Calculated properties

substitutional Nb replacing one Si atom at a depth of 0.3 Å beneath the Si-terminated C49-TiSi2(021) surface, axes a < c < b by rev-vdW-DF2 (remark: the real surface would probably be partly covered by its own adatoms) → height of Nb above the clean surface's top atoms -0.05 Å, displacement of Nb from the lattice site 0.56 Å, distance from Nb to the nearest Ti 2.56 Å, distance from Nb to the nearest Si 2.57 Å, Bader charge of Nb 0.43 e, largest displacement of a host atom 0.31 Å
Nb in place of one Si atom in the top plane of the Si-terminated TaSi2(10-12) surface by rev-vdW-DF2 → height of Nb above the clean surface's top atoms 0.31 Å, displacement of Nb from the lattice site 0.79 Å, distance from Nb to the nearest Si 2.52 Å, distance from Nb to the nearest Ta 2.64 Å, Bader charge of Nb 0.37 e, largest displacement of a host atom 0.20 Å